Calculated properties

additional H atom in a-WSi2, mean over cells, at the highest saddle of the easiest endless path
functional: DFT-r2SCAN
remark: a learned potential made the glass
distance from H to the nearest host atom: 1.79 Å
coordination number of H: 3.3

(Be, Hf)-codoped w-AlN with Be on 8.33% and Hf on 8.33% of cation sites, zero stress, single Al40Be4Hf4N48 SQS, monodomain state
functional: DFT-r2SCAN
remark: not checked against measurements
elastic constant C11: 368 GPa
elastic constant C12: 138 GPa
elastic constant C13: 116 GPa
elastic constant C33: 310 GPa
elastic constant C44: 113 GPa

non-crystalline InGaZnO4 formed by cooling at 270 kelvin per picosecond, O atom (bonded to 1 In and 2 Ga; 2.68 Å from the defect) at an O vacancy holding one H (charge -1; as H on metal; the missing O was bonded to 2 In and 1 Zn; nearest metals In at 1.9 Å, In at 2.0 Å, In at 2.6 Å, Ga at 3.2 Å and Ga at 3.3 Å)
functional: DFT-r2SCAN
remark: not checked against measurements; a learned potential made the glass; metals trap two of the electrons, and in HSE06 such forms are almost never as stable as charge +1; includes a lasting rearrangement of the glass; without the cell's charged background, about 0.2 eV higher per unit of positive charge; with the core hole its sign may differ
initial-state chemical shift of the O 1s binding energy from its mean in the defect-free film: 0.18 eV
initial-state ΔBE(O 1s) vs. the same atom without the defect: 0.20 eV

GaFBr2⁻(g) → GaFBr⁻(g) + Br(g)
functional: ωB97M-V//ωB97X-D3(BJ)
remark: not checked against measurements
ΔE_diss(0 K): 2.31 eV

alpha-Al2O3 (space group R-3c), Cr on Al's site, in its lowest form at each charge
functional: DD-r2SCAN
remark: the supercell may bias an open shell's anisotropy; not checked against measurements
strain derivative of the formation energy in charge state 0 under tensile biaxial strain in the (001) plane: -92 meV/%
∂E_form/∂ε for [100] uniaxial loading with free lateral relaxation, tensile strain positive, charge 0: -33 meV/%

nickel silicide NiSi (space group Pnma), interstitial Co diffusion, c > a > b
functional: DFT-r2SCAN
Bader atomic charge of cobalt in the transition-state configuration: -0.77 e
transition-state cobalt magnetic moment: 0.0 Bohr magnetons
defect relaxation volume in the saddle-point configuration: 15.4 Å^3
shortest Co-Si interatomic distance at the saddle point: 2.06 angstrom
shortest Co-Ni interatomic distance at the saddle point: 2.48 angstrom

gas-phase EI fragmentation pathway IrF3(OH) + e⁻ → IrF2(OH) + F⁺ + 2e⁻
functional: B2GP-PLYP-D3(BJ)//ωB97X-D3(BJ)
remark: not checked against measurements
thermochemical threshold Eth(0 K): 21.06 eV

formation of MoO2(SiCl2I)I from MoO2I2 and SiCl2 via gas-phase insertion
functional: PBE0-D3(BJ)//ωB97X-D3(BJ)
remark: the same calculation in ωB97M-V missed its lab check on activation energies; a lower saddle may exist
enthalpy of the singlet transition state for step 2 of 2 relative to the separated reactants at 298 K: -92.1 kJ mol⁻¹

a-InGaZnO (In:Ga:Zn = 1:4:1), O atom (bonded to 1 In, 1 Ga and 1 Zn; 2.76 Å from the defect) at an O vacancy holding two H (charge +2; as one H on metal and a hydroxyl; the missing O was bonded to 3 Ga; nearest metals Ga at 1.8 Å, Ga at 2.4 Å, Ga at 2.8 Å, Ga at 2.9 Å and Ga at 3.1 Å)
functional: DFT-r2SCAN
remark: such values missed their lab check; a learned potential made the glass
NQCC C_Q for ¹⁷O: 5.67 MHz
asymmetry parameter of the nuclear quadrupole interaction: 0.39

the aqueous reaction HF + Zn(OH)(OSn(OH)3)(H2O)2 → Sn(OH)4 + ZnF(OH)(H2O)2, undissociated molecules at 1 mol/L in pure water, no explicit solvent
functional: r2SCAN-D4/SMD//B3LYP-D4
remark: checked against only a few measurements; the continuum hydrates HF too weakly
Gibbs free energy of reaction at 25 °C: -49.7 kJ mol⁻¹

gas-phase reaction As(NEt2)3 → As(NHEt)(NEt2)2 + C2H4
functional: r2SCAN-D4//PBE0-D3(BJ)
remark: not checked against measurements
ΔH‡ (298 K), one step: 251.1 kJ mol⁻¹

beta-Si3N4 (space group P63/m), interstitial Au, charge state 0, total spin S = 1/2, approx. point group C3h
functional: DD-PBE0 on HSE06 geometries
spin population summed over all Au atoms: 0.44 electrons
spin population summed over all N atoms: 0.49 electrons
spin population summed over all Si atoms: 0.07 electrons

dissociative electron attachment to gas-phase MoOCl3 yielding MoOCl2⁻ + Cl
functional: B2GP-PLYP-D3(BJ)//ωB97X-D3(BJ)
remark: not checked against measurements
thermochemical threshold Eth(0 K): 1.37 eV

bare C54-TiSi2(001) versus amorphous SiO2 with 4.1 OH per nm², initial uptake of (ethylcyclopentadienyl)(pyrrolyl)ruthenium with no inhibitor, precursor at 10 Pa
functional: transition-state theory on optB88-vdW//r2SCAN+rVV10 (no better than guessing on published processes)
remark: r2SCAN+rVV10 missed its lab check on sticking probabilities; first steps on ideal surfaces, not a film's selectivity; one patch of a glass that a learned potential made; the slab has a lower form; this approach missed its lab check on selectivity; uptake on SiO2 is rough; uptake on TiSi2(001) may be too high
decimal log of the ratio of uptake rates on TiSi2(001) and on SiO2 at 150 °C: 0.0
decimal log of the ratio of uptake rates on TiSi2(001) and on SiO2 at 350 °C: 2.1

polar o-phase (Pca21) Hf0.5Zr0.5O2 (001) film with 6 layers of metal ions and vacuum on both sides, after uptake of 2 NH3 on each of the two surfaces of a 26 Å² cell, polar axis [001], Hf and Zr occupying alternate planes, face polarity assigned from the original cut
functional: r2SCAN on r2SCAN+rVV10 geometries
remark: not checked against measurements; the film left that phase as it relaxed, and what it became depends on the search; rough, as the bare film leaves this phase
reaction energy per NH3 taken up by the bare film (negative if exothermic): -0.791 eV

reaction of SiH2I2 with Si2H6 to form SiH3SiH2I and SiH3I in the gas phase
functional: ωB97X-D3(BJ)
length of the reacting Si–I bond in the first reactant: 2.41 angstrom
MBO of the reacting Si–I bond in reactant 1: 1.18
Si partial charge in the first reactant (Hirshfeld scheme): 0.24 e
reactive silicon–silicon bond length in the second reactant: 2.33 angstrom
Si-Si Mayer bond order (reacting bond, second reactant): 0.95
q_Hirshfeld(Si) at the reaction site in reactant 2: 0.2 e